{"formula": "GeSi2O6", "sg": "C222, no. 21", "case": "-0.8% biaxial strain in the (001) plane", "xc": "PBEsol", "E_strain [meV atom⁻¹]": 0.732, "avg. in-plane stress (+ = tension) [GPa]": -0.870}